Computed values

Within BLYP, Y3InTe6 [R3m, #160] (remark: doubtful: it includes the strain energy of another functional's geometry) is found to have a formation energy per atom of -1.16 eV per atom.

Na2AlBSe4 [I-4] was studied in r2SCAN, where its electron effective mass m* equals 0.24 m_e.

Within PBEsol, Co2Pt2Ni3 [C2/m] is found to have a formation energy per atom of -0.06 eV per atom.

Within r²SCAN+rVV10, MnGeO2 [Cmc21, #36] (under biaxial strain of -1% in the (010) plane) is found to have a longest Ge bond length in the first coordination shell of 1.901 Å and a strain perpendicular to the (010) plane of 0.803 %.